DFT results

## RhAl (space group Pm-3m), free-standing 0.49 nm diameter [110] nanowire, 6 atoms per repeat, as Al3Rh3
RPBE on rescaled r2SCAN geometries results
electronic DOS per atom at the Fermi energy (smearing applied, Fermi energy in the bandgap): 0.0476 states/(eV atom)

## WSi₂ (tungsten disilicide) (space group I4/mmm, No. 139), freestanding nanowire (growth direction [001], diameter 0.63 nm), wire stoichiometry W₆Si₁₂, 18 atoms in the 1D unit cell
PBEsol on rescaled r2SCAN geometries results
DOS at EF: 0.642 states/(eV atom)

## AlIr (space group Pm3̄m, No. 221), freestanding nanowire (growth direction [110], diameter 0.98 nm), wire stoichiometry Al₁₂Ir₁₂, 24 atoms in the 1D unit cell
r2SCAN results
DOS at EF: 0.581 states/(eV atom)

## TaN (tantalum nitride) (space group P6̄m2, No. 187), freestanding 0.72 nm thick membrane with (0001) surface orientation, made, 5-atomic-layer slab, Ta termination on both surfaces, ordered O overlayer adsorbed on the upper one at a coverage of 6.7 atoms/nm²
RPBE on rescaled r2SCAN geometries results
remark: a slightly lower magnetic state may exist
Fermi-level DOS normalized per conductor atom: 0.574 states/(eV atom)